First-principles data

| Formula | Space group | Functional | Resistivity–mean free path product along the worst axis [×10⁻¹⁶ Ω m²] |
|---|---|---|---|
| Pd2PtAl intermetallic | I4/mcm | r2SCAN | 11.2 |